Simulation summary

At the HSE06@PBE level, a sheet of InGaSe2 (Cm) (2 layers) (remark: doubtful) shows a conduction band minimum below the vacuum level of 3.52 eV.